| compound | symmetry | functional | result |
|---|---|---|---|
| Hg1 Mg2 Pd5 Tl2 | R-3m, no. 166 | DFT (r2SCAN) | volumetric mass density 11.40 g/cm3; energy relative to competing phases 50 meV/atom; atomization energy per atom 3.26 eV per atom; DOS at EF 0.37 per eV per atom |
| Hf3 Ir1 | I-42m, no. 121 | DFT (r2SCAN) | volumetric mass density 15.03 g/cm3; energy relative to competing phases 28 meV/atom; atomization energy per atom 7.13 eV per atom; DOS at EF 0.95 per eV per atom |
| Ge1 Si4 Te2 | R-3m, no. 166 | DFT (r2SCAN) | volumetric mass density 4.27 g/cm3; atomization energy per atom 3.77 eV per atom; DOS at EF 0.05 per eV per atom |
| ordered TlI0.5Br0.5 | Fm-3m, no. 225 | r2SCAN+rVV10 | volumetric mass density 7.57 g/cm3; atomization energy per atom 2.73 eV per atom |